Simulation summary

near-interface V_O–H defect in the o-Hf0.5Zr0.5O2(100)/a-SiO2 stack, 5.7 angstroms inside the SiO2 (amorphous) from interface 1
functional: r2SCAN
remark: one site in one model; includes a wider rearrangement of the stack; not checked against measurements
binding energy (positive if bound) relative to interstitial H 2.8 Å into the amorphous SiO2 (Fermi level at mid-gap of orthorhombic Hf0.5Zr0.5O2): 0.42 eV